Computed values

Formula; System; Method; Remark; Result
gaseous Mo(CH3)3Cl2; -; ωB97M-V//ωB97X-D3(BJ); -; multiplicity of the electronic ground state 2
gaseous NiH(GeH3)Cl2; -; ωB97M-V//ωB97X-D3(BJ); "spin-contaminated; a species has a lower, rearranged form"; multiplicity of the electronic ground state 1
gaseous Rh(CH3CH2O)F5; -; ωB97M-V//ωB97X-D3(BJ); "spin-contaminated; a ground state's spin is unsure; a species has a lower, rearranged form"; multiplicity of the electronic ground state 2
gaseous Rh(CH3)3F3; -; ωB97M-V//ωB97X-D3(BJ); a species has a lower, rearranged form; multiplicity of the electronic ground state 2
gaseous CoCp(thf); name: (cyclopentadienyl)(tetrahydrofuran)cobalt; ωB97M-V//ωB97X-D3(BJ); -; 2S+1 (ground state) 3
gaseous Mo(CO)5(py)⁻; anion of: pentacarbonyl(pyridine)molybdenum; ωB97M-V//ωB97X-D3(BJ); -; 2S+1 (ground state) 2
gaseous CoCl2(AsH3)⁻; in loosely held pieces, anion of: (arsine)dichlorocobalt; ωB97M-V//ωB97X-D3(BJ); -; 2S+1 (ground state) 3
gaseous Mo(NH2)3Cl2; -; ωB97M-V//ωB97X-D3(BJ); -; multiplicity of the electronic ground state 2